First-principles data

With HSE12s, we obtain for ZrIrCoAl (space group F-43m) a bulk modulus of 181 GPa.
Calculations on HfMoNi6 (space group P-6m2) with DFT (PBEsol) yield a bulk modulus of 229 GPa.
Calculations on ordered Ca0.25Sr0.75S (space group P4/mmm) with DFT (r2SCAN) yield a bulk modulus of 54 GPa.
With PET-OMat-S (machine-learned potential), we obtain for Sn4Ge7C (space group P3m1) a bulk modulus of 47 GPa.
With hybrid DFT (HSE06), we obtain for NbCoCu4 (space group F-43m) a bulk modulus of 179 GPa.
With DFT (PBEsol), we obtain for In5PBi2Sb2 (space group R3m) a bulk modulus of 42 GPa.
With PET-OMAD-S (machine-learned potential), we obtain for ordered AgAl0.5In0.5O2 (space group C2/m) a bulk modulus of 136 GPa.
With PET-MAD-S 1.6 (machine-learned potential), we obtain for InGa6As7 (space group I-4m2) a bulk modulus of 61 GPa.
With hybrid DFT (HSE06), we obtain for CrZrCN (space group R3m) (remark: not the ground state) a bulk modulus of 230 GPa.
With MACE-MPA-0 (machine-learned potential), we obtain for MgY2Cu (space group P4/mmm) a bulk modulus of 50 GPa.
Calculations on GaNbO4 (space group Pnc2) with PET-OMAD-S (machine-learned potential) yield a bulk modulus of 180 GPa.
Calculations on Hf2RhNi (space group P4/mmm) with PET-OMat-S (machine-learned potential) yield a bulk modulus of 159 GPa.
With PET-MAD-S 1.6 (machine-learned potential), we obtain for Mg2Ge3S3Se2 (space group R-3m) a bulk modulus of 68 GPa.
Calculations on CaLaAgGa (space group F-43m) with hybrid DFT (HSE06) yield a bulk modulus of 48 GPa.
With DFT (PBEsol), we obtain for Ti3Co2Ga (space group P4/mmm) a bulk modulus of 161 GPa.
With PET-MAD-S 1.6+D3(BJ) (machine-learned potential), we obtain for YFI2 (space group P6_3/mmc) a bulk modulus of 29 GPa.
With DFT (PBEsol), we obtain for Tl6Si5 (space group R-3c) a bulk modulus of 49 GPa.
With PET-OMat-S (machine-learned potential), we obtain for IrNiSi4 (space group P4/mmm) a bulk modulus of 161 GPa.
With DFT (LDA), we obtain for PbCdBr2I2 (space group C2/m) a bulk modulus of 18 GPa.
Calculations on ordered SrSe0.75Te0.25 (space group I4/mmm) with DFT (PBEsol) yield a bulk modulus of 42 GPa.
With DFT (PBEsol), we obtain for Zr6Ti4AgAu (space group I4/mmm) a bulk modulus of 112 GPa.
With MACE-MPA-0 (machine-learned potential), we obtain for Ca2Co3Zn (space group R-3m) a bulk modulus of 77 GPa.
Calculations on AgZnVS4 (space group I-4) with DFT (r2SCAN) yield a bulk modulus of 34 GPa.
With PET-MAD-S 1.6+D3(BJ) (machine-learned potential), we obtain for Ba2AgSb (space group R3m) a bulk modulus of 26 GPa.